At the HSE06 level, the (110) surface of monoclinic Ta2WMo6 [C2/m, monoclinic] (film thickness 8.4 Å) (remark: doubtful: it includes the strain energy of another functional's geometry) shows an E_surf of 3.52 J/m2.
According to r2SCAN, a neutral vacant Zr site (Va_Zr) (site 1 of 4) in monoclinic Zr7C3N4 [C2/m, monoclinic] (supercell size: 42 atoms) has an average outward relaxation of the first-neighbor shell around the defect of 0.134 angstrom and a maximum atomic displacement in the host lattice of 0.150 angstrom.
According to PBEsol, a neutral vacant Nb site (Va_Nb) (next to 1 Al, 12 Co and 3 Nb) in trigonal Nb3Co8Al [P3m1, trigonal] (supercell size: 36 atoms) has a near-Fermi-level density of states (DOS, window half-width ≈ 0.4 eV) of 1.327 states/eV per atom, a near-EF spin polarization of -13.16 %, a total magnetization of the cell of 11.7 μB and a largest on-site spin moment of 0.683 μB.
According to r2SCAN, a Cd-on-In substitution (Cd_In) in cubic In3Te4 [P-43m, cubic] (1 out of 12) has a lattice parameter a of 6.422 angstrom, a mean dopant–neighbour distance over the 4 closest atoms of 2.858 angstrom and a change in average atomic volume of -1.411 %.
At the BLYP level, the (11-20) surface of rhombohedral HfV3C4 [R-3m, rhombohedral] (film thickness 6.0 Å) shows a near-Fermi-level density of states (DOS, window half-width ≈ 0.2 eV) of 0.550 states/eV per atom.
At the LDA level, monoclinic potassium hexafluoroarsenate (KAsF6) [C2/m, monoclinic] shows a computed Eg of 5.46 eV.
At the r2SCAN level, the (11-20) surface of MgTiN2 [R-3m] (7.5 Å film) shows an E_vac − E_CBM of 3.45 eV.
At the MACE-MPA-0 (machine-learned potential) level, orthorhombic Cr4FeAl6 [Immm, orthorhombic] (remark: not the ground state) shows a volume of 14.1 Å³ per atom.
According to LDA, the (100) surface of tetragonal TaMnPt2 [I4/mmm, tetragonal] (film thickness 3.9 Å) has a work function Φ of 5.04 eV.
According to PBEsol, a slab cut parallel to the (010) plane of Au5Cu (~8 Å thick ({11-20} of the parent hexagonal lattice)) has a work function Φ of 5.09 eV.
At the HSE06 level, a Sb-on-Bi substitution (Sb_Bi) in monoclinic Bi2Se3O10 [C2/c, monoclinic] (1 out of 4) shows a computed maximum gap around the Fermi energy of 4.906 eV and a computed E_LUMO − E_HOMO of 4.906 eV.
According to SevenNet-0 (machine-learned potential), CrFeSi [F-43m] has a softest optical mode frequency at q = 0 (negative if unstable) of 171.8 1/cm.
According to SG4, the (110) surface of tetragonal Ti3MoNi2 [P4/mmm, tetragonal] (film thickness 4.4 Å) (remark: doubtful: it includes the strain energy of another functional's geometry) has an E_surf of 2.20 J/m2.
According to BEEF-vdW, an O-on-C substitution (O_C) (next to 4 Si) in triclinic Ge7Si7C2 [P1, triclinic] (1 out of 4) (remark: doubtful: it includes the strain energy of another functional's geometry) has a substitutional energy of -3.49 eV.
According to HSE06, the (10-10) surface of V3Mo3Sb2 [R32] (8.1 Å film) has a computed Eg of 0.00 eV.
At the PET-OMat-S+D3(BJ) (machine-learned potential) level, orthorhombic silver indium selenide (AgInSe2) [Pna2_1, orthorhombic] shows an E_f of -0.36 eV per atom. Experimentally, AgInSe2 (I-42d) has a formation enthalpy of -241.8 kJ/mol.
According to r2SCAN, neutral W on the Ru site (W_Ru) (site 1 of 3) in orthorhombic WMo2Ru5 [Fmm2, orthorhombic] (supercell size: 32 atoms) has a near-Fermi-level density of states (DOS, window half-width ≈ 0.4 eV) of 0.882 states/eV per atom.
According to r2SCAN, a slab cut parallel to the (110) plane of PdNi4 (parent-cubic {210} orientation, with a thickness of about 8 Å) has a magnetic moment of 0.70 μ_B/atom.
At the HSEsol level, a slab cut parallel to the (101) plane of Hf3Zn2In (~12 Å slab cut parallel to {301} of the tetragonal parent structure, with Al occupying the outermost Zn sites) shows a near-Fermi-level density of states (DOS, window half-width ≈ 0.2 eV) of 0.649 states/eV per atom.
At the PBEsol level, rhombohedral RbYbO2 [R-3m, rhombohedral] shows a near-Fermi-level density of states (DOS, window half-width ≈ 0.4 eV) of 2.863 states/eV per atom.
At the r2SCAN level, tetragonal K2TeBr4 [I4/mmm, tetragonal] shows a volume of 36.1 Å³ per atom.
At the HSEsol level, the (100) surface of MnPt2Cu6 [C2/m] (10.5 Å film) (remark: not the ground state) shows a computed Eg of 0.00 eV.
At the SevenNet-l3i5 (machine-learned potential) level, hexagonal CaNbB4 [P6/mmm, hexagonal] (remark: without LO-TO splitting) shows a maximum zone-center phonon frequency (no LO-TO splitting) of 761 1/cm.
According to PBEsol, the (001) surface of tetragonal VCr2 [I4/mmm, tetragonal] (film thickness 17.2 Å) has a magnetic moment of 0.31 μ_B/atom.